Computed values

non-crystalline In–Ga–Zn oxide with [In]:[Ga]:[Zn] = 4:1:1, In atom (bonded to 6 O at 2.11 to 2.45 Å), sample 3, generated by quenching, no defect introduced by LAK on r2SCAN geometries (remark: such values missed their lab check, which had only other elements; a learned potential made the glass) -> quadrupole coupling C_Q of ¹¹⁵In 286 MHz
amorphous InGaZnO4 of low density (5.24 g/cm³), In atom (bonded to 4 O; 3.73 Å from the defect) at an O vacancy holding one H (charge -1; as H on metal; the missing O was bonded to 2 In and 1 Zn; nearest metals In at 1.6 Å, In at 1.8 Å, Zn at 2.2 Å, Zn at 2.6 Å and In at 3.4 Å) by LAK on r2SCAN geometries (remark: such values missed their lab check, which had only other elements; a learned potential made the glass; metals trap two of the electrons, and in HSE06 such forms are almost never as stable as charge +1) -> quadrupole coupling C_Q of ¹¹⁵In 260 MHz
non-crystalline In–Ga–Zn oxide with [In]:[Ga]:[Zn] = 3:1:2, In atom (bonded to 5 O; to 6 O without the defect; 2.06 Å from the defect) at an O vacancy (charge +2; the missing O was bonded to 2 In, 1 Ga and 1 Zn; nearest metals In at 2.1 Å, In at 2.3 Å, Ga at 2.4 Å, Zn at 2.9 Å and Ga at 3.3 Å) by HSE06 on r2SCAN geometries (remark: such values missed their lab check, which had only other elements; a learned potential made the glass; includes a lasting rearrangement of the glass) -> quadrupole coupling C_Q of ¹¹⁵In 238 MHz
non-crystalline In–Ga–Zn oxide with [In]:[Ga]:[Zn] = 4:2:3, In atom (bonded to 5 O at 2.05 to 2.19 Å), sample 6, generated by quenching, no defect introduced by LAK on r2SCAN geometries (remark: such values missed their lab check, which had only other elements; a learned potential made the glass) -> quadrupole coupling C_Q of ¹¹⁵In 229 MHz
amorphous In-Ga oxide (In:Ga = 3:1), In atom (bonded to 6 O; to 5 O without the defect; 2.82 Å from the defect) at interstitial H (charge -1; as a hydroxyl; nearest metals In at 2.6 Å, In at 2.8 Å, In at 2.8 Å, In at 2.9 Å and Ga at 3.0 Å) by HSE06 on r2SCAN geometries (remark: such values missed their lab check, which had only other elements; a learned potential made the glass; the structure isn't a minimum in HSE06; it may ionize in a larger cell; metals trap two of the electrons, and in HSE06 such forms are almost never as stable as charge +1; includes a lasting rearrangement of the glass) -> quadrupole coupling C_Q of ¹¹⁵In -54 MHz
amorphous indium zinc oxide with an atomic In:Zn ratio of 2:1, In atom (bonded to 6 O; 3.00 Å from the defect) at an O vacancy holding one H (charge -1; as H on metal; the missing O was bonded to 3 In; nearest metals In at 1.5 Å, In at 2.1 Å, In at 2.4 Å, Zn at 2.4 Å and In at 3.6 Å) by HSE06 on r2SCAN geometries (remark: such values missed their lab check, which had only other elements; a learned potential made the glass; it may ionize in a larger cell; metals trap two of the electrons, and in HSE06 such forms are almost never as stable as charge +1; includes a lasting rearrangement of the glass) -> quadrupole coupling C_Q of ¹¹⁵In -218 MHz
non-crystalline In–Ga–Zn oxide with [In]:[Ga]:[Zn] = 2:2:1, In atom (bonded to 5 O; 3.71 Å from the defect) at interstitial H (charge -1; as H on metal; nearest metals In at 1.8 Å, Ga at 2.7 Å, In at 2.9 Å, Ga at 3.3 Å and Ga at 3.7 Å) by HSE06 on r2SCAN geometries (remark: such values missed their lab check, which had only other elements; a learned potential made the glass; usually not the lowest form at this charge; includes a lasting rearrangement of the glass) -> quadrupole coupling C_Q of ¹¹⁵In -332 MHz
non-crystalline In–Ga–Zn oxide with [In]:[Ga]:[Zn] = 5:1:3, In atom (bonded to 6 O; 3.72 Å from the defect) at interstitial H (charge -1; as H on metal; nearest metals In at 1.9 Å, In at 1.9 Å, In at 2.5 Å, In at 2.8 Å and Zn at 3.3 Å) by LAK on r2SCAN geometries (remark: such values missed their lab check, which had only other elements; a learned potential made the glass; usually not the lowest form at this charge) -> quadrupole coupling C_Q of ¹¹⁵In -96 MHz